DFT results

With GW (G0W0@PBEsol), we obtain for Se substituting for Mg (3-fold site) in Mg3BN3 (P63/mmc) (1 in 24) a computed largest energy gap near the Fermi level of 1.358 eV and a computed energy of the lowest unoccupied state relative to the highest occupied state of 1.358 eV.

Calculations on N substituting for O (3-fold site) in LuBiO4 (C2/c) (1 in 16) with HSE12 (remark: doubtful: the result may have an error that comes from the set-up or the analysis) yield a computed largest energy gap near the Fermi level of 2.276 eV.

With GGA-PBEsol, we obtain for iodine on the bromine site (next to 2 Th) in a sheet of SrThBr6 (1 in 24) a computed largest energy gap near the Fermi level of 2.370 eV and a computed energy of the lowest unoccupied state relative to the highest occupied state of 2.370 eV.

Calculations on germanium on the silicon site in tetragonal V2SiO5 (I41/amd) (1 in 4) with HISS yield a computed largest energy gap near the Fermi level of 3.712 eV, a computed energy of the lowest unoccupied state relative to the highest occupied state of 3.712 eV, a total magnetic moment per cell of 16 μ_B and a maximum spin magnetic moment on a single atom of 1.673 μ_B.